DFT results

At the r2SCAN+rVV10 level, a C atom (in C2H3O2; bonded to 2 O and C, and to C of the surface) of reacted acetic acid (split into C2H3O2 (on C) and H (on C)) on bare diamond(100) with an (2×1) reconstruction of symmetric dimers (surface coverage 0.99 nm⁻²) (remark: other products may be lower) shows a shortest bond length C-O of 1.45 Å, a longest bond length C-O of 1.48 Å, a bond length C-C of 1.49 Å, a bond length C-C (to the surface) of 1.54 Å and a height above the adsorbate-free surface's top heavy atom of 1.5 Å.
At the r2SCAN+rVV10 level, a C atom (in C2H3O2; bonded to 2 O and C) of reacted acetic acid (split into C2H3O2 (on Al) and H (on O)) on bare alpha-Al2O3 (1-102) (surface coverage 0.82 nm⁻²) (remark: other products may be lower) shows a shortest bond length C-O of 1.26 Å, a longest bond length C-O of 1.28 Å, a bond length C-C of 1.49 Å and a height above the adsorbate-free surface's top heavy atom of 2.0 Å.
According to r2SCAN+rVV10, a C atom (in a molecule with no bond to the surface; bonded to 2 O and C) of intact adsorbed acetic acid on (0001) surface of α-quartz (SiO2) with 9.7 geminal silanol groups per nm² (surface coverage 0.70 nm⁻²) has a shortest bond length C-O of 1.23 Å, a longest bond length C-O of 1.31 Å, a bond length C-C of 1.49 Å and a height above the adsorbate-free surface's top heavy atom of 2.1 Å.